At the ωB97X-D3(BJ) level, the gas-phase silylation Ir(EtCp)(chd) + SiH4 → Ir(SiH3)(chd) + EtCpH (EtCpH: 1-ethylcyclopentadiene, chd: 1,3-cyclohexadiene) shows an Ir-Si bond length in the first product (bond formed by the reaction) of 2.38 Å, a BO_Mayer(Ir–Si) of the new bond in product 1 of 0.99, a q_Ir (Hirshfeld, product 1) of 0.13 e, a length of the new hydrogen–carbon bond in the second reaction product of 1.11 Å and a Mayer bond order of the second product's new hydrogen–carbon bond of 0.92. According to ωB97X-D3(BJ), the silyl-transfer reaction Ir(CH2CHCH2)(CO)3 + SiH4 → Ir(SiH3)(CO)3 + CH3CHCH2 in the gas phase has an Ir-Si bond length in the first product (bond formed by the reaction) of 2.44 Å, a BO_Mayer(Ir–Si) of the new bond in product 1 of 0.73, a q_Ir (Hirshfeld, product 1) of -0.10 e, a length of the new hydrogen–carbon bond in the second reaction product of 1.10 Å and a Mayer bond order of the second product's new hydrogen–carbon bond of 0.96.